Computed values

reaction RuO₄* → RuO₃* + O* on Ru/Si-terminated CsCl-type RuSi(110) precovered with 4.1 I per nm², 0.97 nm² cell / RPBE//rev-vdW-DF2 (remark: the surface itself rearranges; the layer rearranges into a higher form than its reference, and a lower one may exist; an earlier saddle may be higher; the top lies below the separated reactants or products) / activation barrier from the adsorbed reactant -0.15 eV / energy of the transition state relative to the gas-phase reactant -1.62 eV / energy of the transition state less that on the clean surface, both relative to the gas 0.69 eV
La₂O₃ (0001) (hexagonal, hydroxylated, 10.0 OH/nm²), reaction O-H* + TaCl5 → O-TaCl4* + HCl (first ligand exchange), 1.20 nm² cell / r2SCAN+rVV10 (remark: the saddle covers only a later part of the step; the saddle may be that of another motion) / zero-point correction to the transition-state energy (relative to the separated reactants) -0.09 eV